[HSE06] Pb3SnS4 in Cmmm: calculated electronic band gap = 0.34 eV
[DD-RSH-CAM] Na2H16SO12 in P-1: calculated electronic band gap = 10.74 eV
[TASK] CoPd5 in R32: calculated electronic band gap = 0.00 eV
[r²SCANh] BaOsF6 in R-3m, No. 166: calculated electronic band gap = 1.71 eV
[PBEsol] Pu2C3-type Y2C3, uniaxial [110] strain of -3%: calculated electronic band gap = 0.00 eV [experiment: unstrained Y2C3 (Pu2C3 type, I-43d): band gap 0 eV (a metal, no gap)]
[SCAN] CaAgAs in P-6m2, No. 187: calculated electronic band gap = 0.00 eV
[r²SCAN+SOC] NpSn3 in P4/mmm, No. 123: calculated electronic band gap = 0.00 eV [experiment: NpSn3 (Pm-3m): band gap 0 eV (a metal, no gap)]
[r2SCAN] Ni3Sn2Bi in Cmcm, No. 63: calculated electronic band gap = 0.00 eV
[r2SCAN] TiMn5Ge2 in P-4m2, No. 115, external pressure of 12 GPa (remark: doubtful): calculated electronic band gap = 0.00 eV
[HSE06+D3(BJ)] NbSn2Se6 in C2/m, No. 12: calculated electronic band gap = 0.00 eV
[DSH] LiYbTe2 in Fd-3m, No. 227 (remark: 4f levels left out): calculated electronic band gap = 1.73 eV
[r2SCAN] Hf2Mn3Fe in R-3m, No. 166, biaxially strained by +2.25% in the (10-10) plane: calculated electronic band gap = 0.00 eV
[rev-vdW-DF2] Sn2PtSe5S in Cm, No. 8: calculated electronic band gap = 0.22 eV
[HSE06] SnIn4Te7 in P-3m1, No. 164, in the SnSb4Te7 lattice: calculated electronic band gap = 0.00 eV
[HSE06] CaTiGe2O7 in C2, No. 5: calculated electronic band gap = 4.99 eV
[rVV10] C3H12AlN in R3m, No. 160, biaxially strained by +2.4% in the (11-20) plane: calculated electronic band gap = 5.13 eV